{"formula": "BaSrZrSnO6", "sg": "F-43m", "xc": "DFT (PBEsol)", "formation energy from the elements [eV per atom]": -2.87}
{"formula": "Ti2ZrPb3O9", "sg": "No. 6", "case": "Sb_Pb (4-fold site), 1 in 6", "xc": "DFT (PBEsol)", "remark": "doubtful", "total spin magnetic moment of the cell [Bohr magnetons]": 0.999}